Calculated properties

[rMS-RPBEl] SnGeS3 (P-31m): N(E) within ~0.2 eV of E_F = 0.442 states/eV per atom
[EAM (force field)] Ti2CuAl2 (I4mm), -1% biaxial strain in the (001) plane (remark: doubtful: it relaxed to a cell whose proportions differ from the given one's by over 8%): strain energy = 0.859 meV/atom, average in-plane normal stress (+ tensile, − compressive) = -0.907 GPa
[HSE06] LaFeO3 (R-3c), spins parallel: net spin moment = 1.0 μB/atom [experiment: LaFeO3 (orthorhombic perovskite, Pnma): saturation moment per atom 0.0088 μB (single crystal, in a saturating field, weak ferromagnetic moment of canted antiferromagnet, bulk)]
[HSE06] YNi2 (Fd-3m): N(E) within ~0.2 eV of E_F = 0.258 states/eV per atom